Simulation summary

cubic ZnS, fluorine-for-sulfur substitution (F_S) by DD-RSH-CAM → distance from the F atom to its nearest neighbour, Zn (charge +1) 2.01 Å, displacement of the F atom from the lattice site (charge +1) 0.41 Å, distance from the F atom to its nearest neighbour, Zn (charge -1) 1.92 Å, displacement of the F atom from the lattice site (charge -1) 1.21 Å